First-principles data

With r2SCAN, we obtain for HfO2 in the polar orthorhombic Pca2_1 structure with Al replacing 3.12% and Gd replacing 3.12% of the cations, charge-balanced by vacancies on 1.56% of the O sites (stress-free, one SQS (Hf30AlGdO63), homogeneous switching, polar layers become spacers and spacers become polar) (remark: not checked against measurements) an energy of the switched state referenced to the as-built state, dopants staying on the same sites of 20.8 meV per formula unit and a c-axis spontaneous polarization, half the polarization change on switching of 45.1 μC/cm2.
With r²SCAN-D4//PBE0-D3(BJ), we obtain for the gas-phase reaction BMe2(iBu) → BHMe2 + Me2C=CH2 (remark: not checked against measurements) a reaction enthalpy at 298 K of 118.6 kJ mol⁻¹.
Calculations on an O atom (bonded to 3 In at 2.06 to 2.12 Å) in amorphous In2O3 (defect-free, quenched sample 4) with r²SCAN with semicore states (remark: such values missed their lab check; a learned potential made the glass) yield a ¹⁷O quadrupole coupling C_Q (eQV_zz/h) of 4.81 MHz.
With harmonic transition-state theory on RPBE//rev-vdW-DF2, we obtain for the splitting of surface-bound SiIN(C(CH3)(NCH3))(CH3) into surface-bound SiN(C(CH3)(NCH3))(CH3) and one I adatom on the NiSi2(111) slab terminated by silicon a log10 k_f(200 °C) in s⁻¹ of 10.4, a log10 k_f(300 °C) in s⁻¹ of 10.7, a log10 k_f(400 °C) in s⁻¹ of 11.0 and a log10 of the backward rate constant in site⁻¹ s⁻¹ at 300 °C and unit coverages of 8.0.
With rev-vdW-DF2, we obtain for CH2CHCHCH* → CHCHCHCH* + H* on the Al-terminated θ-CuAl2(001) surface (remark: this method missed its lab check) a forward barrier E_a,fwd, referenced to the adsorbed reactant of 1.33 eV.
Calculations on ruthenium substituting for titanium in TiAlN2 in I4_1/amd (alloy with ordered site occupancies) with r2SCAN (remark: not checked against measurements) yield a Ru impurity formation energy, referenced to bulk Ru and bulk Ti of 4.15 eV.
Calculations on an In atom (bonded to 5 O; to 6 O without the defect; 2.49 Å from the defect) at an O vacancy holding one H (charge +1; as H on metal; the missing O was bonded to 2 In, 1 Ga and 1 Zn; nearest metals Ga at 2.0 Å, In at 2.3 Å, In at 2.5 Å, Zn at 2.5 Å and In at 3.4 Å) in amorphous In-Ga-Zn oxide (In:Ga:Zn = 5:1:3) with HSE06 on r²SCAN geometries (remark: such values missed their lab check, which had only other elements; a learned potential made the glass) yield a ¹¹⁵In NMR quadrupolar coupling parameter C_Q of 154 MHz.
With r²SCAN+rVV10, we obtain for the reaction Co* + 4 CO(g) → Co(CO)4(g) at the added Co atom (originally bonded to 3 Co) on Co(0001) with an adatom (simulation cell with a 1.31 nm² cross-section parallel to the surface) (remark: not checked against measurements) a ΔE_overall per atom removed of -3.14 eV.